compound; system; functional; remark; gain of s electrons in the atom's sphere (relative to the same atom without the defect)
InGaZnO4 in the amorphous state; "In atom (with a share of the trapped electrons; neighbours O at 2.10, 2.17, 2.31 and 2.33 Å; nearest metal Zn at 2.57 Å; 1.66 Å from the defect) at an O vacancy (charge 0; the missing O was bonded to 3 In and 1 Zn; nearest metals In at 1.7 Å, Zn at 1.7 Å, In at 2.3 Å, In at 2.6 Å and Ga at 3.6 Å)"; r2SCAN; a learned potential made the glass; 0.14